Task: estimate the PET-OMat-S (machine-learned potential) result for AlGa$_3$N$_2$P$_2$ (space group #156).
Answer: shear modulus (Hill average) 54.73 GPa, Young's modulus (Hill average) 138.4 GPa, elastic constant C11 166.4 GPa, elastic constant C12 56.46 GPa, elastic constant C13 51.88 GPa and elastic constant C33 237.4 GPa

Task: estimate the MACE-MPA-0 (machine-learned potential) result for AsBaRh$_2$ (space group #166).
Answer: shear modulus (Hill average) 30.74 GPa, Young's modulus (Hill average) 81.37 GPa, elastic constant C11 165.2 GPa, elastic constant C12 88.32 GPa, elastic constant C13 38.99 GPa and elastic constant C33 87.94 GPa